surface reaction NHN_ads → N₂_ads + H_ads on single-crystal Pt(111)
functional: harmonic transition-state theory on optB88-vdW//rev-vdW-DF2
remark: the same calculation in rev-vdW-DF2 missed its lab check on barriers; the saddle is mainly another motion than the bond's breaking
log10 of the forward rate coefficient in s⁻¹ at 200 °C: 6.6
log10 of the forward rate coefficient in s⁻¹ at 300 °C: 7.9
log10 of the forward rate coefficient in s⁻¹ at 400 °C: 8.8
log10 of the backward rate constant in site⁻¹ s⁻¹ at 300 °C and unit coverages: -3.3

SiH₃Cl* → SiH₂Cl* + H* on O-precovered, Si-terminated Mo₃Si(110) (17.0 O/nm²), simulation cell of 1.35 nm² in the surface plane
functional: harmonic transition-state theory on rev-vdW-DF2
remark: this method missed its lab check on clean surfaces' barriers; the surface itself rearranges; the layer rearranges into a lower form than its reference; it may split as it lands; the layer has a lower arrangement that the search missed; counts from the reactant's rearranged layer; the top may be too high, as its layer is in a higher form than the reactant's; the search may have missed a lower arrangement of the layer; may include a further rebuilding of the surface; only an estimate, as no saddle converged
log10 of the forward rate coefficient in s⁻¹ at 200 °C: -34.1
log10 of the forward rate coefficient in s⁻¹ at 300 °C: -26.2
log10 of the forward rate coefficient in s⁻¹ at 400 °C: -20.6

decomposition of adsorbed MoF₅ to adsorbed MoF₄ and adsorbed F on silicon-terminated tetragonal MoSi₂(112) with 16.9 extra silicon atoms preadsorbed per square nanometer, simulation cell of 1.24 nm² in the surface plane
functional: harmonic transition-state theory on r2SCAN+rVV10//rev-vdW-DF2
remark: the same calculation in rev-vdW-DF2 missed its lab check on clean surfaces' barriers; the surface itself rearranges; the layer rearranges into a lower form than its reference; an adsorbed state may be short-lived; a ligand has nearly left the adsorbed molecule; the layer has a lower arrangement that the search missed; counts from the reactant's rearranged layer; no saddle, as the path falls straight to the products; may be too fast, as any rise to the separated fragments isn't counted
log10 of the forward rate coefficient in s⁻¹ at 200 °C: 12.8
log10 of the forward rate coefficient in s⁻¹ at 300 °C: 12.7
log10 of the forward rate coefficient in s⁻¹ at 400 °C: 12.6

dissociation of adsorbed CH₃CH₂I into adsorbed CH₃CHI and H on Rh(111) with 1.9 preadsorbed Cp ligands per nm², simulation cell of 1.57 nm² in the surface plane
functional: harmonic transition-state theory on rev-vdW-DF2
remark: this method missed its lab check on clean surfaces' barriers; only an estimate, as no saddle converged; may be too fast, as any rise to the separated fragments isn't counted; a reactant or product has no intact minimum; further bonds break past the saddle
log10 of the forward rate coefficient in s⁻¹ at 200 °C: 10.0
log10 of the forward rate coefficient in s⁻¹ at 300 °C: 10.4
log10 of the forward rate coefficient in s⁻¹ at 400 °C: 10.8